Computed values

Calculations on intermetallic TaIr (space group P4/nmm) with PET-OMat-S (machine-learned potential) yield an energy of formation of -0.38 eV per atom.
With vdW-DF2, we obtain for the barium magnesium fluoride BaMgF4 (space group Cmcm) an energy of formation of -4.19 eV per atom.
With DFT (PBEsol), we obtain for intermetallic PtIr3Al4 (space group Im-3m) a volume of 13.6 Å³ per atom.
With DFT (r2SCAN), we obtain for the calcium zirconium lead oxide Ca2ZrPbO6 (space group P21/c) a mean distance from the Ca site to its 8 nearest neighbours of 2.576 Å.
With PET-OMat-S (machine-learned potential), we obtain for CsAsH4 (space group C2) (remark: doubtful: it relaxed to a cell whose proportions differ from the given one's by over 8%) a volume of 21.2 Å³ per atom.
With DFT (r2SCAN), we obtain for La2RuGa10 (space group I4/mmm) an energy of formation of -0.53 eV per atom.
With PET-OMAD-S (machine-learned potential), we obtain for Cs4Au2AsP (space group Amm2) (-0.8% uniaxial strain along [100]) a volume of 34.0 Å³ per atom.
Calculations on the cesium uranium oxide Cs2U2O7 (space group C2/m) (+2.25% (001) biaxial strain) with DFT (r2SCAN) yield a volume of 20.3 Å³ per atom.